- Hf2Pd2Cu2InGa (P-4m2): DFT-r2SCAN states at the Fermi level per eV per atom of its element (Ga 4p) 0.26
- Cs2CuMnSe4 (Fddd): r2SCAN+rVV10 field gradient Vzz (Se) -15.7 ×10²¹ V/m², field gradient's asymmetry (Se) 0.80
- CaIrGe (Pnma): DFT-r2SCAN volume 18.8 Å³/atom
- Sc2N (I41/amd): DFT-r2SCAN (remark: metallic, and in good metals electrons carry most of the heat) electronic thermal conductivity by Wiedemann Franz at 300 K 7.5 W/(m K), bulk over shear modulus 1.41, longitudinal sound speed 8.06 km/s, transverse sound speed 4.87 km/s, mean sound speed 5.38 km/s, Debye temperature 636 K, minimum lattice thermal conductivity 1.6 W/(m K)